Simulation summary

1. UV2 (space group Fd-3m), U-site La (La_U), 1 in every 8 substituted: HSE06 ΔE_sub 1.76 eV
2. Fe7Ni3, (100) surface slab, approximately 13 Å thick, {110} in cubic notation, with cobalt replacing the outermost iron: r2SCAN density of states N(E) averaged over approximately E_F ± 0.2 eV 0.778 states/eV per atom, near-E_F spin polarization -65.04 %, max. atomic spin moment m_s 2.947 μB
3. AmBi (space group R-3m): BEEF-vdW density of states N(E) averaged over approximately E_F ± 0.4 eV 2.011 states/eV per atom, max. atomic spin moment m_s 6.574 μB
4. CaO3 (space group Aea2), (100) surface, 11.3 Å film: r2SCAN+D4 computed band gap E_g 2.90 eV
5. TaSn4S7Se3 (space group P3m1), Ga substituting for Sn (site 3 of 4), 1 in 12: LDA density of states N(E) averaged over approximately E_F ± 0.4 eV 0.229 states/eV per atom
6. MoPt2 (space group C2/m): r2SCAN density of states N(E) averaged over approximately E_F ± 0.4 eV 0.574 states/eV per atom
7. RhCo2Pt(1 0 0) slab (space group I-4m2), 5.5 Å thick layer: SevenNet-0 (machine-learned potential) surface energy 2.50 J m-2
8. Mn2Ga2Sn, (0001) surface slab, thickness: approx. 15 Å, indexing: ordered cell, substitution: Pb for outermost Ga: WC density of states N(E) averaged over approximately E_F ± 0.2 eV 0.710 states/eV per atom, near-E_F spin polarization -41.65 %, max. atomic spin moment m_s 2.788 μB
9. MgRhPdGa (space group F-43m), neutral Ga-on-Pd antisite defect (Ga_Pd), supercell of 32 atoms: PBEsol density of states N(E) averaged over approximately E_F ± 0.4 eV 0.428 states/eV per atom
10. RhCu2In(1 0 0) slab (space group I-4m2), 3.9 Å thick layer: PBEsol density of states N(E) averaged over approximately E_F ± 0.2 eV 0.589 states/eV per atom
11. Fe3Co(1 0 0) slab (space group P4/nmm), 8.4 Å thick layer: HSE06 density of states N(E) averaged over approximately E_F ± 0.2 eV 0.277 states/eV per atom, near-E_F spin polarization -16.28 %, max. atomic spin moment m_s 3.332 μB
12. MgZnO2 (space group I-42d), Zn-site Li (Li_Zn), doped with 25% lithium and biaxially strained by +0.75% in the (001) plane: HSE06 computed maximum bandgap in the neighbourhood of the Fermi energy 3.381 eV, computed E_LUMO − E_HOMO 0.000 eV, M_tot per cell 1 μB, max. atomic spin moment m_s 0.229 μB; vs experiment: Mg0.5Zn0.5O (alloy): band gap = 4.5 eV (film)